Simulation summary

We ran r2SCAN+SOC on the Pd_Ni defect in Co2 Ni1 W1 (space group P4/mmm, no. 123) (sublattice concentration 1/8) (remark: doubtful: the average over energy may be far from the value at the Fermi level itself, and can even change the other way) and found that its DOS near EF (about ±0.4 eV) is 0.818 states/eV per atom.
We ran DFT-r2SCAN on the Ta_Zr defect (3-fold site) in Zr3AlC2 MAX phase (sublattice concentration 1/24) and found that its DOS near EF (about ±0.4 eV) is 0.263 states/eV per atom.
When the neutral O_i defect in Al1 Ba1 Sr1 Zn1 (space group R3m, no. 160) (28 atoms per supercell) is calculated with DFT-r2SCAN, the DOS near EF (about ±0.4 eV) is 0.838 states/eV per atom.
When the Ti_Ge defect in L12 Fe3Ge (sublattice concentration 1/8) is calculated with DFT-r2SCAN (remark: doubtful), the DOS near EF (about ±0.4 eV) is 0.560 states/eV per atom, the spin polarization around the Fermi energy is -16.90 %, the total spin moment ms of the cell is 59.92 μ_B and the maximum spin magnetic moment on a single atom is 2.709 μ_B.
When the Ni_Ti defect in Al2 Ti1 (space group I41/amd, no. 141) (sublattice concentration 1/8) is calculated with DFT-PBEsol, the DOS near EF (about ±0.4 eV) is 0.483 states/eV per atom.
We ran rev-vdW-DF2 on SrPdIn (space group Pnma) and found that its DOS near EF (about ±0.4 eV) is 0.531 states/eV per atom.
When the neutral In_Se defect in In3 Se2 (space group Fdd2, no. 43) (30 atoms per supercell) is calculated with DFT-HSE06, the DOS near EF (about ±0.4 eV) is 0.227 states/eV per atom.
We ran OFR2 on Ca2PdAl3 (space group P63/mmc) and found that its DOS near EF (about ±0.4 eV) is 0.402 states/eV per atom.
We ran DFT-PBEsol on the neutral v_Pt defect (site 5 of 5) in Au3 Pt12 V1 (space group P4/mmm, no. 123) (32 atoms per supercell) and found that its DOS near EF (about ±0.4 eV) is 1.097 states/eV per atom.
We ran DFT-PBEsol on Au1 Zn1 Zr2 (space group I4/mmm, no. 139) and found that its DOS near EF (about ±0.4 eV) is 0.912 states/eV per atom.
When the neutral V_Si defect (next to 2 C) in C3 Ge1 Si4 (space group Amm2, no. 38) (32 atoms per supercell) is calculated with DFT-PBEsol, the DOS near EF (about ±0.4 eV) is 0.153 states/eV per atom.
When the Ge_Ti defect in 1T-TiTe2 (space group P-3m1, no. 164) (sublattice concentration 1/9) is calculated with BEEF-vdW, the DOS near EF (about ±0.4 eV) is 0.524 states/eV per atom.
We ran DFT-PBEsol on Al1 Ti2 (space group P-62m, no. 189) and found that its DOS near EF (about ±0.4 eV) is 0.877 states/eV per atom.
When a neutral N interstitial in SrPtGa (space group P-6m2) (24-atom cell) is calculated with DFT-HSE06, the DOS near EF (about ±0.4 eV) is 0.383 states/eV per atom.
When the neutral Ba_Y defect in Ba1 Mn4 P4 Y1 (space group P4/mmm, no. 123) (40 atoms per supercell) is calculated with DFT-PBEsol, the DOS near EF (about ±0.4 eV) is 0.783 states/eV per atom, the spin polarization around the Fermi energy is -24.69 %, the total spin moment ms of the cell is 18.37 μ_B and the maximum spin magnetic moment on a single atom is 1.155 μ_B.
When the Ni_Fe defect (site 1 of 2) in Fe3 O4 (space group Amm2, no. 38) (sublattice concentration 1/18) is calculated with DFT-PBEsol (remark: doubtful: it relaxed to a cell whose proportions differ from the given one's by over 8%), the DOS near EF (about ±0.4 eV) is 0.566 states/eV per atom, the spin polarization around the Fermi energy is 0.61 %, the total spin moment ms of the cell is 2.114 μ_B and the maximum spin magnetic moment on a single atom is 3.532 μ_B.
We ran DFT-r2SCAN on the La_W defect in Al5 W1 (space group P6322, no. 182) (sublattice concentration 1/8) and found that its DOS near EF (about ±0.4 eV) is 0.285 states/eV per atom.
We ran DFT-HSE06 on the neutral V_In defect (site 2 of 3) in As2 Ga3 In3 N4 (space group P3m1, no. 156) (36 atoms per supercell) and found that its DOS near EF (about ±0.4 eV) is 0.086 states/eV per atom.
We ran r2SCAN+SOC on the I_Te defect in Th3P4-type La3Te4 (sublattice concentration 1/16) and found that its DOS near EF (about ±0.4 eV) is 0.772 states/eV per atom.
When Cu1 Sb1 (space group P21/m, no. 11) is calculated with DFT-HSE06, the DOS near EF (about ±0.4 eV) is 0.325 states/eV per atom.
We ran optB86b-vdW on the Sn_Ge defect (4-fold site) in Ge3 La2 Rh4 Zn1 (space group C222, no. 21) (sublattice concentration 1/9) and found that its DOS near EF (about ±0.4 eV) is 0.624 states/eV per atom.
When the neutral V_Zr defect in Al6 Sc2 Zr1 (space group P6/mmm, no. 191) (54 atoms per supercell) is calculated with r2SCAN+D3(BJ), the DOS near EF (about ±0.4 eV) is 0.353 states/eV per atom.
We ran HSEsol on the Pd_Al defect in B2 RuAl (sublattice concentration 1/16) and found that its DOS near EF (about ±0.4 eV) is 0.567 states/eV per atom.
We ran DFT (LDA) on D019 MoCo3 and found that its DOS near EF (about ±0.4 eV) is 0.959 states/eV per atom and its maximum spin magnetic moment on a single atom is 0.012 μ_B.